First-principles data

[r2SCAN+rVV10] monoclinic CsRh48Te8 (P2/m, no. 10): D_calc = 9.60 g/cm^3, energy relative to competing phases = 61 meV/atom, cohesion energy = 5.35 eV atom⁻¹, total DOS at the Fermi energy = 1.17 per eV per atom